Computed values

With HSEsol, we obtain for ScAl₃S₄F₄ [P3m1, no. 156] a calculated direct gap E_g,dir of 4.686 eV.